## Ge3As2Te6 (space group R-3m), holes
r2SCAN + spin-orbit coupling results
remark: The undoped crystal's own electrons and holes change the coefficient by 10 μV/K or more up to 10¹⁸ per cm³ at 300 K, up to 10¹⁹ at 600 K and up to 10²⁰ at 900 K, and the second set's often at heavier doping and lower temperature too. Those values hang on the gap, and on giving electrons and holes the same relaxation time. r2SCAN usually makes a gap too narrow
Seebeck coefficient at 900 K (doping 1e+18 per cm³): 25 μV/K
Seebeck coefficient at 900 K (doping 1e+19 per cm³): 47 μV/K
Seebeck coefficient at 900 K (doping 1e+20 per cm³): 173 μV/K
Seebeck coefficient at 900 K (doping 1e+21 per cm³): 108 μV/K

## 2D heterostructure BiClTe/GeBi₂Te₄
HSE06 with a spin-orbit shift results
calculated lower sheet's gap: 0.532 eV
calculated upper sheet's gap: 1.337 eV

## Fe₃O₄F₂ (space group #12)
r²SCAN results
Curie Weiss temperature: -860 K

## HgCdO2 (space group C2/m), interstitial Hg, in equilibrium with the phases into which the crystal would decompose
r2SCAN with HSE06 band edges results
remark: further charges may be stable; The perfect crystal gains by a distortion that a defect or a carrier set off in another calculation, so it is probably unstable at 0 K, and these numbers are for the undistorted form
formation energy with Fermi level at valence band top (charge +2): 0.31 eV

## tantalum nitride (101̄0) (P6̄2m) with a rhombohedral molybdenum diboride (101̄4) overlayer
r2SCAN+rVV10 results
work of separation: 3.34 J/m²
shortest distance across: 1.59 Å
contact potential: 0.29 eV

## YScMn₂Si₂ (space group #99)
r2SCAN + spin-orbit coupling results
orbital moments (spins along c, Mn): 0.009 μB
orbital moments (spins along a, Mn): 0.014 μB

## BaMo₃O₁₀ (space group #14), Ta_Mo, 4e site at (0.33, 0.65, 0.63), most favorable growth conditions for the defect
r2SCAN with HSE06 band edges results
remark: further charges may be stable
formation energy with Fermi level at valence band top (charge +2): -0.63 eV
formation energy with Fermi level at valence band top (charge +1): 0.59 eV

## CuAlTeS (space group #9)
GW (G₀W₀@r2SCAN) results
calculated band gap: 2.66 eV

## MgPt3(SO4)6 (space group R3), at 300 K
r²SCAN results
four phonon percent of heat carrying phonons scattering: 11
tunnelling percent of conductivity: 25

## Zr₃Fe₂In₃ (space group #189)
r²SCAN results
mean spins with what they induce (Fe): 1.23 μB

## PuIr₄B₄ (space group #86), Mössbauer hyperfine parameters of 193Ir
r²SCAN results
field gradient Vzz (Ir): -11.9 ×10²¹ V/m²

## CsAuCl₄ (space group #15)
r2SCAN+rVV10 results
quadrupole coupling size (Au): 36.7 MHz
highest NQR line (Au): 19.8 MHz

## LaCo₂PN (space group #63)
r2SCAN + spin-orbit coupling results
magnetic anisotropy constant: 0.25 MJ/m³
magnetic anisotropy energy: 0.053 meV per magnetic atom

## Ni₃VTe₂Se₂ (space group #35)
r2SCAN + spin-orbit coupling results
orbital moments (spins along c, Te): 0.003 μB
orbital moments (spins along a, V): -0.029 μB
orbital moments (spins along a, Te): 0.003 μB

## LiMgPdSn-type MnFeCoGa
r2SCAN + spin-orbit coupling results
orbital moments (spins along [1 −1 1], Mn): 0.009 μB
orbital moments (spins along [1 −1 1], Fe): 0.053 μB
orbital moments (spins along [1 −1 1], Ga): -0.004 μB
orbital moments (spins along [110], Mn): 0.019 μB
orbital moments (spins along [110], Fe): 0.051 μB

## monoclinic La₂SiO₅, N_O, 4e site at (0.29, 0.07, 0.37), most favorable growth conditions for the defect
r2SCAN with HSE06 band edges results
formation energy with Fermi level in mid gap: 1.15 eV